{"compound": "TiNbGa2", "space_group": "P4/mmm", "method": "r²SCAN-L", "remark": "doubtful: it includes the strain energy of another functional's geometry", "formation energy [eV per atom]": -0.4}
{"compound": "TaTi2Mo9", "space_group": "Immm", "method": "r²SCAN+SOC", "formation energy [eV per atom]": -0.1}
{"compound": "Ta3NbV6Al2", "space_group": "R3m", "method": "PET-OMat-S (machine-learned potential)", "formation energy [eV per atom]": -0.1}
{"compound": "KNa2BP2", "space_group": "I4/mmm", "method": "r2SCAN meta-GGA", "formation energy [eV per atom]": -0.5}